Calculated properties

When HfVIr6 [Fm-3m, No. 225] is calculated with MS1, the calculated bandgap is 0.0 eV.
We ran TPSS on RbKAuBr4 [Pmmm] and found that its calculated bandgap is 0.0 eV.
When Ba2SnTiO6 [P4/mmm] (started as Pmm2) is calculated with GGA-PBEsol, the calculated bandgap is 2.5 eV.
When MgHg2SSe2 [P3m1, No. 156] is calculated with HSE, the calculated bandgap is 0.0 eV.